Calculated properties

With PET-OMat-S (machine-learned potential), we obtain for ordered Al₀.₅In₁.₅NP (Cm) an In₂NP–Al₂NP mixing energy (Pmc21 endmembers as reference) of 41.77 meV/atom.

Calculations on ordered Al₁.₇₅In₀.₂₅NP (Cm) with HSE06 hybrid DFT (remark: doubtful: it includes the strain energy of another functional's geometry) yield an In₂NP–Al₂NP mixing energy (Pmc21 endmembers as reference) of 40.02 meV/atom.